Simulation summary

## wurtzite Ga0.75Sc0.25N containing 16.7 at.% aluminum relative to total cations, fully relaxed, single Ga28Sc12Al8N48 SQS, single domain
r2SCAN+rVV10 results
remark: not checked against measurements
elastic stiffness constant C11: 308 GPa
elastic stiffness constant C12: 144 GPa
elastic stiffness constant C13: 122 GPa
elastic stiffness constant C33: 266 GPa
elastic stiffness constant C44: 85 GPa

## magnesium- and silicon-codoped wurtzite AlN, with 16.7% and 16.7% of cation sites occupied, respectively, (0001) film, +1% biaxial strain, one Al32Mg8Si8N48 SQS, single-domain
r²SCAN results
remark: not checked against measurements
elastic stiffness constant C11: 355 GPa
elastic stiffness constant C12: 116 GPa
elastic stiffness constant C13: 101 GPa
elastic stiffness constant C33: 321 GPa
elastic stiffness constant C44: 117 GPa